Computed values

B-Ta2O5 [C2/c], H on O's site, on the 8f site with 2 Ta neighbours at a mean 1.92 Å by HSE06 hybrid DFT => shortest H–Ta separation, defect charge +1 1.94 angstrom, off-center distance of the H dopant, charge state +1 0.12 angstrom, shortest H–Ta separation, defect charge 0 1.92 angstrom, off-center distance of the H dopant, charge state 0 0.09 angstrom